Simulation summary

When a free-standing [0001] NW (diameter 0.47 nm) of tantalum disilicide (space group #180) (8 atoms per repeat, as Ta3Si5, 300 K, current along the wire) is calculated with PBEsol + non-self-consistent spin-orbit coupling on rescaled r2SCAN geometries (remark: not checked against measurements; very sensitive to the Fermi level), the ballistic conductance at E − E_F = -0.2 eV is 2.74 G₀, the ballistic conductance at E − E_F = -0.1 eV is 2.94 G₀, the ballistic conductance at E − E_F = +0.1 eV is 1.04 G₀ and the ballistic conductance at E − E_F = +0.2 eV is 0.980 G₀.